DFT results

Ba$_3$Pd$_2$Ga$_3$ (Cmcm); DFT (r2SCAN); states at the Fermi level 0.68 per eV per atom
Zr$_2$NiBi (P2$_1$/m); DFT (r2SCAN); states at the Fermi level 0.66 per eV per atom
Mg$_2$ZnRuO$_6$ (R3); DFT (r2SCAN); states at the Fermi level 0.30 per eV per atom
LiPu$_4$F$_{10}$ (P-1); r2SCAN+U; states at the Fermi level 0.75 per eV per atom
La$_3$Au$_4$Si$_4$ (Immm); DFT (r2SCAN); states at the Fermi level 0.26 per eV per atom
HfTaCr (Imma); DFT (r2SCAN); states at the Fermi level 1.09 per eV per atom
Fe$_3$Si$_4$ (C2/m); DFT (r2SCAN); states at the Fermi level 0.31 per eV per atom
Pd2CuAl (Fm-3m); DFT (r2SCAN); states at the Fermi level 0.39 per eV per atom
MnCu5Zn8 (C2); DFT (r2SCAN); states at the Fermi level 0.24 per eV per atom
ordered Hg$_{0.5}$Zn$_{0.5}$F$_3$ (P-1); DFT (r2SCAN); states at the Fermi level 0.17 per eV per atom
SrBiMn$_2$O$_6$ (Cm); r2SCAN+U; states at the Fermi level 0.11 per eV per atom
LaAuZn11 (C2/m); DFT (r2SCAN); states at the Fermi level 0.25 per eV per atom